crystal & case & method & result \\
\hline
transition state of the gas-phase abstraction Ru(cymene)(chd) + OH → Ru(cyclo[C(CH(CH3)2)CHCHC(CH2)CHCH])(chd) + H2O & doublet path; chd: 1,3-cyclohexadiene, cymene: p-cymene & ωB97X-D3(BJ) & length of the breaking C–H bond 1.43 Å; Mayer bond order (MBO) of the C–H bond being broken 0.51; O···H separation in the nascent bond 1.23 Å; forming-bond O-H Mayer BO 0.46 \\
the transition state of the gas-phase abstraction Ru(C2H5)Cp(CO)2 + NH2 → Ru(C2H4)Cp(CO)2 + NH3 & doublet path & ωB97X-D3(BJ) & length of the breaking C–H bond 1.27 Å; Mayer bond order (MBO) of the C–H bond being broken 0.62; N···H separation in the nascent bond 1.35 Å; forming-bond N-H Mayer BO 0.46 \\
the reactant complex of the gas-phase abstraction SiH3N(CH3)2 + Cl → SiH3N(CH2)(CH3) + HCl & doublet & ωB97X-D3(BJ) & C-H bond length (bond that breaks during the reaction) 1.10 Å; Mayer bond order for the carbon–hydrogen bond that undergoes cleavage in the reaction 0.95; distance between the Cl and H atoms that become bonded in the reaction 3.08 Å; MBO of the Cl–H bond that forms in the reaction 0.00 \\
reactant complex of the gas-phase reaction Ru(C2H5)Cp(CO)2 + Si(O)(OSiH3)3 → Ru(C2H4)Cp(CO)2 + Si(OH)(OSiH3)3 & doublet; second reactant: a molecular model of a non-bridging oxygen, which is an Si-O radical; surface modeled: silica & ωB97X-D3(BJ) & C-H bond length (bond that breaks during the reaction) 1.10 Å; Mayer bond order for the carbon–hydrogen bond that undergoes cleavage in the reaction 0.97; distance between the O and H atoms that become bonded in the reaction 5.23 Å; MBO of the O–H bond that forms in the reaction 0.00 \\